Simulation summary

Calculations on monoclinic Bi8Cs2Se13 (#11) with r2SCAN+rVV10 yield a Cs 5p orbital occupancy per atom of 6.0, a centroid of the occupied Cs 5p PDOS (E_VBM = 0) of -8.35 eV, a Bi 6s orbital occupancy per atom of 2.0, a centroid of the occupied Bi 6s PDOS (E_VBM = 0) of -10.55 eV, a Bi 6p orbital occupancy per atom of 2.3 and a Se 4p orbital occupancy per atom of 4.6.
Calculations on triclinic MnV3Sb2P6O24 (#1) with r2SCAN+U yield a Sb 5p orbital occupancy per atom of 1.3, a centroid of the occupied Sb 5p PDOS (E_VBM = 0) of -5.67 eV, a P 3p orbital occupancy per atom of 1.1, a centroid of the occupied P 3p PDOS (E_VBM = 0) of -6.65 eV, an O 2p orbital occupancy per atom of 5.0 and a centroid of the occupied O 2p PDOS (E_VBM = 0) of -4.59 eV.
With DFT (r2SCAN), we obtain for monoclinic FeNb2P (#11) a Nb 4d orbital occupancy per atom of 4.4, an occupied Nb 4d band centre relative to E_F of -2.69 eV, a Fe 3d orbital occupancy per atom of 6.8, an occupied Fe 3d band centre relative to E_F of -2.40 eV, a P 3p orbital occupancy per atom of 3.6 and an occupied P 3p band centre relative to E_F of -5.11 eV.
With DFT (r2SCAN), we obtain for hexagonal RbGe3NbO9 (#188) a Rb 4p orbital occupancy per atom of 6.0, a centroid of the occupied Rb 4p PDOS (E_VBM = 0) of -8.06 eV, a Ge 4s orbital occupancy per atom of 0.5, a centroid of the occupied Ge 4s PDOS (E_VBM = 0) of -7.30 eV, a Ge 4p orbital occupancy per atom of 0.9 and a centroid of the occupied Ge 4p PDOS (E_VBM = 0) of -4.02 eV.
With r2SCAN+rVV10, we obtain for Y7SbSe5 (Cmcm) an Y 4d orbital occupancy per atom of 2.2, a Sb 5s orbital occupancy per atom of 1.5, an occupied Sb 5s band centre relative to E_F of -9.95 eV, a Sb 5p orbital occupancy per atom of 3.8, an occupied Sb 5p band centre relative to E_F of -3.19 eV and a Se 4p orbital occupancy per atom of 4.6.
With DFT (r2SCAN), we obtain for rhombohedral K4AtO6 (#167) a K 3p orbital occupancy per atom of 6.0, an occupied K 3p band centre relative to E_F of -11.74 eV, an At 6p orbital occupancy per atom of 1.5, an occupied At 6p band centre relative to E_F of -4.80 eV, an O 2p orbital occupancy per atom of 5.0 and an occupied O 2p band centre relative to E_F of -1.48 eV.
Calculations on KRhNpSe3 (P21/m) with r2SCAN+rVV10 yield a K 3p orbital occupancy per atom of 6.0, an occupied K 3p band centre relative to E_F of -14.14 eV, a Rh 4d orbital occupancy per atom of 8.1, an occupied Rh 4d band centre relative to E_F of -2.62 eV, a Np 6d orbital occupancy per atom of 2.2 and a Np 5f orbital occupancy per atom of 4.1.
With r2SCAN+rVV10, we obtain for orthorhombic SnMnSr2Se5 (#36) a Mn 3d orbital occupancy per atom of 5.3, a centroid of the occupied Mn 3d PDOS (E_VBM = 0) of -2.41 eV, a Sn 5s orbital occupancy per atom of 1.3, a centroid of the occupied Sn 5s PDOS (E_VBM = 0) of -7.59 eV, a Sn 5p orbital occupancy per atom of 2.0 and a Se 4p orbital occupancy per atom of 5.0.
With r2SCAN+rVV10, we obtain for trigonal HgCeCsBr6 (#149) a Cs 5p orbital occupancy per atom of 6.0, a centroid of the occupied Cs 5p PDOS (E_VBM = 0) of -8.33 eV, a Ce 5d orbital occupancy per atom of 1.6, a Ce 4f orbital occupancy per atom of 1.2, a centroid of the occupied Ce 4f PDOS (E_VBM = 0) of -0.28 eV and a Hg 5d orbital occupancy per atom of 10.
Calculations on La8CoNi2Ru (P2/m) with DFT (r2SCAN) yield a Ni 3d orbital occupancy per atom of 8.8, an occupied Ni 3d band centre relative to E_F of -2.28 eV, a Ru 4d orbital occupancy per atom of 7.4 and an occupied Ru 4d band centre relative to E_F of -2.16 eV.
With DFT (r2SCAN), we obtain for tetragonal Pt4Pd2Y2P (#139) a P 3p orbital occupancy per atom of 3.5 and an occupied P 3p band centre relative to E_F of -6.29 eV.
With r2SCAN+rVV10, we obtain for triclinic C17H15NO4 (#2) a N 2p orbital occupancy per atom of 3.3 and a centroid of the occupied N 2p PDOS (E_VBM = 0) of -6.63 eV.
Calculations on monoclinic Cu5Pd (#12) with DFT (r2SCAN) yield a Pd 4d orbital occupancy per atom of 9.5, an occupied Pd 4d band centre relative to E_F of -3.15 eV, a Cu 3d orbital occupancy per atom of 9.8 and an occupied Cu 3d band centre relative to E_F of -2.77 eV.
With DFT (r2SCAN), we obtain for NdNi12B6 (Cmc21) a Nd 5d orbital occupancy per atom of 2.1, an occupied Nd 5d band centre relative to E_F of -3.04 eV, a Ni 3d orbital occupancy per atom of 8.8, an occupied Ni 3d band centre relative to E_F of -2.41 eV, a B 2p orbital occupancy per atom of 2.7 and an occupied B 2p band centre relative to E_F of -4.56 eV.
Calculations on monoclinic Al3Hf2Sc4N3 (#15) with DFT (r2SCAN) yield a N 2p orbital occupancy per atom of 4.1 and an occupied N 2p band centre relative to E_F of -4.59 eV.
Calculations on Ti6Sn2Si (P-62m) with DFT (r2SCAN) yield a Ti 3d orbital occupancy per atom of 3.0, an occupied Ti 3d band centre relative to E_F of -1.29 eV, a Sn 5s orbital occupancy per atom of 1.4, an occupied Sn 5s band centre relative to E_F of -7.96 eV, a Sn 5p orbital occupancy per atom of 3.2 and an occupied Sn 5p band centre relative to E_F of -2.74 eV.
With DFT (r2SCAN), we obtain for PrNiGa2 (Cmmm) a Pr 5d orbital occupancy per atom of 2.2, an occupied Pr 5d band centre relative to E_F of -2.14 eV, a Ni 3d orbital occupancy per atom of 8.8, an occupied Ni 3d band centre relative to E_F of -1.92 eV, a Ga 4s orbital occupancy per atom of 1.1 and an occupied Ga 4s band centre relative to E_F of -6.49 eV.
Calculations on hexagonal CuBaAs (#194) with r2SCAN+rVV10 yield a Ba 5p orbital occupancy per atom of 6.0, an occupied Ba 5p band centre relative to E_F of -13.78 eV, a Cu 3d orbital occupancy per atom of 9.8, an occupied Cu 3d band centre relative to E_F of -3.04 eV, an As 4s orbital occupancy per atom of 1.8 and an occupied As 4s band centre relative to E_F of -10.70 eV.
Calculations on tetragonal Al2PtIrCa (#129) with DFT (r2SCAN) yield an Ir 5d orbital occupancy per atom of 8.3, an occupied Ir 5d band centre relative to E_F of -2.64 eV, a Pt 5d orbital occupancy per atom of 9.2, an occupied Pt 5d band centre relative to E_F of -3.93 eV, an Al 3p orbital occupancy per atom of 2.2 and an occupied Al 3p band centre relative to E_F of -3.48 eV.
Calculations on C9H18N2O3S (P-1) with r2SCAN+rVV10 yield a N 2p orbital occupancy per atom of 3.0, a centroid of the occupied N 2p PDOS (E_VBM = 0) of -5.82 eV, a S 3p orbital occupancy per atom of 1.3 and a centroid of the occupied S 3p PDOS (E_VBM = 0) of -5.64 eV.
Calculations on Y2MgPd2 (Immm) with DFT (r2SCAN) yield an Y 4d orbital occupancy per atom of 2.1, an occupied Y 4d band centre relative to E_F of -2.12 eV, a Pd 4d orbital occupancy per atom of 9.3 and an occupied Pd 4d band centre relative to E_F of -3.57 eV.
Calculations on M-neodymium orthotantalate with DFT (r2SCAN) yield a Nd 5d orbital occupancy per atom of 1.1, a centroid of the occupied Nd 5d PDOS (E_VBM = 0) of -2.74 eV, a Ta 5d orbital occupancy per atom of 2.4, a centroid of the occupied Ta 5d PDOS (E_VBM = 0) of -3.29 eV, an O 2p orbital occupancy per atom of 4.9 and a centroid of the occupied O 2p PDOS (E_VBM = 0) of -2.02 eV.
Calculations on tetragonal InPd4La2P3 (#115) with DFT (r2SCAN) yield an In 5s orbital occupancy per atom of 1.2, an occupied In 5s band centre relative to E_F of -5.78 eV, an In 5p orbital occupancy per atom of 1.9, a P 3p orbital occupancy per atom of 3.6 and an occupied P 3p band centre relative to E_F of -3.79 eV.
Calculations on Ir3PtGe4 (Pm) with DFT (r2SCAN) yield an Ir 5d orbital occupancy per atom of 8.1, an occupied Ir 5d band centre relative to E_F of -2.95 eV, a Pt 5d orbital occupancy per atom of 8.9, an occupied Pt 5d band centre relative to E_F of -3.89 eV, a Ge 4s orbital occupancy per atom of 1.4 and an occupied Ge 4s band centre relative to E_F of -9.30 eV.